DFT results

| compound | system | method | greatest force pulling the Al back [eV/Å] | rise of the Al at the greatest force [Å] | angle of its flight from the normal (as the Al comes clear) [degrees] | kinetic energy of its lateral motion (as the Al comes clear) [eV] | kinetic energy of the slab (as the Al comes clear) [eV] | largest displacement in the slab (as the Al comes clear) [Å] |
|---|---|---|---|---|---|---|---|---|
| clean (100) surface of aluminum | recoil ejection of Al from the surface, kick 50° from the outward normal at a random open azimuth to the Al atom, which has 8 Al-Al bonds to the surface and is outermost, 1.27 nm² cell at 0 K, one trajectory after a recoil of 7.923 eV | r2SCAN molecular dynamics | 1.20 | 3.33 | 69 | 3.21 | 0.22 | 0.37 |